DFT results

GaAl7P8 in P-42m, neutral P vacancy (next to 3 Al and 1 Ga), 64-atom cell | HISS | calculated largest energy gap near the Fermi level 1.552 eV | calculated energy gap between occupied and unoccupied states 0.789 eV | total magnetic moment per cell 1 μ_B | maximum local spin moment 0.210 μ_B